trigonal GaScN2 (P3m1, trigonal) by GGA-PBEsol => lattice parameter along the a axis 3.333 Å, lattice constant c 10.60 Å, ρ_calc 4.648 g/cm³, mean distance to the closest neighbouring atom 1.994 Å, d_min(N–first shell) 1.945 Å, first-shell N bond distance (max.) 2.123 Å
PbS (Cmcm) by rev-vdW-DF2 => lattice parameter along the a axis 4.137 Å, unit cell dimension b 11.72 Å, lattice constant c 4.289 Å, ρ_calc 7.641 g/cm³, mean distance to the closest neighbouring atom 2.712 Å, closest interatomic contact involving lead 2.712 Å [expt.: PbS (galena, Fm-3m): density 7.6 g/cm³]
monoclinic GeCSi2O8 (C2, monoclinic) by GGA-PBE => lattice parameter along the a axis 6.658 Å, unit cell dimension b 6.618 Å, lattice constant c 6.741 Å, ρ_calc 3.005 g/cm³, mean distance to the closest neighbouring atom 1.545 Å, conventional unit cell angle β 90.24 degrees
hexagonal FeLi8O5F (P63, hexagonal) by PBE+U => lattice parameter along the a axis 5.597 Å, lattice constant c 10.88 Å
Pt2CoNi2Al5 (C2/m), +0.8% uniaxial strain along [010] by GGA-PBEsol => lattice parameter along the a axis 12.61 Å, unit cell dimension b 4.141 Å, lattice constant c 5.114 Å, ρ_calc 9.116 g/cm³, mean distance to the closest neighbouring atom 2.479 Å, d_min(Al–first shell) 2.443 Å
orthorhombic hafnium orthosilicate (HfSiO4) (Ima2, orthorhombic), uniaxial strain ∥ [100]: -1% by GGA-PBE => lattice parameter along the a axis 5.532 Å, unit cell dimension b 10.12 Å, lattice constant c 10.87 Å, ρ_calc 2.954 g/cm³, mean distance to the closest neighbouring atom 1.727 Å, d_min(Hf–first shell) 1.916 Å [expt.: unstrained HfSiO4 (hafnon, zircon type, I41/amd): density 6.976 g/cm³ (from X-ray cell)]
RuCoNi (P21/m), +1% biaxial strain in the (100) plane by GGA-PBEsol => lattice parameter along the a axis 4.317 Å, unit cell dimension b 2.581 Å, lattice constant c 6.234 Å, ρ_calc 10.46 g/cm³, mean distance to the closest neighbouring atom 2.486 Å, d_min(Co–first shell) 2.484 Å
Pd6GeSi2 (P-6) by GGA-PBEsol => lattice parameter along the a axis 6.556 Å, lattice constant c 3.435 Å, ρ_calc 9.965 g/cm³, mean distance to the closest neighbouring atom 2.477 Å, d_min(Ge–first shell) 2.438 Å, first-shell Ge bond distance (max.) 2.741 Å